Calculated properties

Compound & Symmetry & Case & Functional & Remark & Calculated direct gap E$_{g}$,dir [eV] & experimental value \\
\hline
AgCaS$_{3}$Y(100) surface & #11 & thickness t = 14.6 Å & HSE06 & - & 1.843 & - \\
In4P3As & P3m1 & (11-20) surface, 4.2 Å film & HISS & - & 2.860 & - \\
zirconium trisulfide & #11 & freestanding sheet, 1L & LDA & - & 1.080 & bulk ZrS3 (ZrSe3 type, P21/m): smallest direct gap = 2.57 eV (single crystal, E perpendicular to b, optical absorption) \\
GaMgNO(100) surface & #29 & thickness t = 14.0 Å & HISS & - & 3.681 & - \\
BaHfWN4 & P21/m & (110) surface, 7.9 Å film & mTASK & - & 2.873 & - \\
AlGaSSe & #164 & freestanding sheet, thickness of 4 layers & HSE06+D3 & - & 3.045 & - \\
Sr₂HfBiO₆ (strontium hafnium bismuth oxide) & P2₁/c, No. 14 & (010)-oriented surface, 11.9 Å film & HSE12+SOC & - & 3.272 & - \\
CdInLiSe$_{3}$(010) surface & #8 & thickness t = 8.4 Å & r²SCAN & - & 2.221 & - \\
Al$_{2}$AsP(11-20) surface & #187 & thickness t = 9.1 Å & LDA & - & 1.003 & - \\
cesium magnesium bromide(10-10) surface & #194 & thickness t = 6.5 Å & HISS & - & 5.903 & - \\
Ba$_{2}$Cl$_{6}$Sr(110) surface & #71 & thickness t = 8.2 Å & r²SCAN & - & 6.063 & - \\
Ca$_{2}$Hf$_{3}$O$_{8}$ & #12 & - & HSE06 & - & 6.028 & - \\
Mg2Pb3S4Se & R-3m & (11-20) surface, 6.0 Å film & HSEsol & - & 0.740 & - \\
AgSnTe$_{3}$Y & #11 & - & LDA & - & 0.950 & - \\
BaBiCdF(100) surface & #129 & thickness t = 4.6 Å & r²SCAN & - & 0.631 & - \\
GaAlPAs & P3m1 & - & evGW0@r2SCAN & - & 2.219 & - \\
Al$_{2}$Ga$_{3}$P$_{4}$Sb & #8 & - & r²SCAN & - & 1.283 & - \\
AsI$_{6}$Li$_{2}$Tl(11-20) surface & #148 & thickness t = 10.8 Å & HSE06 & - & 2.603 & - \\
magnesium boron nitride(0001) surface & #176 & thickness t = 8.9 Å & HSE06 & - & 3.256 & - \\
Hf$_{3}$Se$_{6}$Te$_{2}$Zr & #8 & - & r2SCAN+D3(BJ) & doubtful: the gap is so narrow that the bands may be crossed or inverted & 0.144 & - \\
Au$_{2}$BaS$_{4}$Sn & #23 & - & HSE06 & - & 2.279 & - \\
AsBiSe$_{3}$ & #160 & - & HISS & - & 0.892 & - \\
F$_{3}$Sn(001) surface & #225 & thickness t = 13.0 Å & r²SCAN & - & 3.444 & - \\
Br$_{2}$NbS$_{2}$ & #12 & - & HSE06+D3 & - & 2.462 & - \\